Calculated properties

[vdW-DF] CsCl-type CoSi, (110) surface, 11.7 Å film: N(E) within ~0.2 eV of EF = 0.618 states/eV per atom, spin polarization ratio near the Fermi energy = -15.07 %, highest spin magnetic moment among all atomic sites = 0.561 μ_B
[DFT-PBE] ordered GeI1.25Br0.75, two-dimensional structure (remark: doubtful): E_vac − E_VBM = 5.80 eV
[DFT-PBEsol] C5GeSi6 (space group P1), neutral Si on the C site (Si_C) (site 4 of 5), 24-atom cell: N(E) within ~0.4 eV of EF = 0.104 states/eV per atom
[SevenNet-0 (machine-learned potential)] wurtzite MgTe, neutral H interstitial defect (H_i), 36-atom cell, Te-rich: formation enthalpy = 0.77 eV